crystal; symmetry; case; functional; compression modulus [GPa]; measured
TaMoIrRh; Pmmm, No. 47; constrained to the WMoIrRh lattice; PET-OMat-S (machine-learned potential); 309; -
GaSb; Fm-3m, No. 225; -; AM05; 65; GaSb (zincblende, F-43m): bulk modulus = 56.3 GPa
MnFePtNi; Pmmm, No. 47; -; PET-OMat-S (machine-learned potential); 110; -
Co2AlSi; Fm-3m, No. 225; moments aligned ferromagnetically; HSE06; 213; -
W6SnPb; Pm-3, No. 200; -; MACE-MPA-0 (machine-learned potential); 290; -
Ti2CoCu; I4/mmm, No. 139; -; r²SCAN; 135; -
KNi2S2; I4/mmm, No. 139; -; PBEsol; 51; -
ordered AlP0.2Sb0.8; I-4, No. 82; under 3 GPa; r²SCAN; 74; -
TaNi7; I4/mmm; -; PET-OMat-S (machine-learned potential); 205; -
MnCo4Ni4; I4/mmm, No. 139; -; MEAM (force field); 195; -
MnCu14Sn; P4/mmm, No. 123; -; SevenNet-l3i5 (machine-learned potential); 138; -
Ni7Ga3; C2/m, No. 12; -; PBEsol; 200; -
Y6Al3O2; I4/mmm; on the lattice of Y6In3O2; r²SCAN; 56; -
SiCoGe; Pnma, No. 62; -; MACE-MPA-0 (machine-learned potential); 128; -
Ti5Fe4Au; P4/mmm, No. 123; -; SevenNet-0 (machine-learned potential); 150; -
Zr2Nb2Si3; C2/m, No. 12; -; PBEsol; 144; -